Calculated properties

Sn₃SiSe₈ (space group Pmmm, #47)
functional: DFT (PBE)
calculated energy gap: 0.00 eV